Simulation summary

Q: What does PBEsol0 give for S substituting for Br in Ba2HgO2Br2 (C2/m) (1 in 8) (remark: doubtful)?
A: The calculated widest DOS gap near the Fermi level EF is 2.546 eV.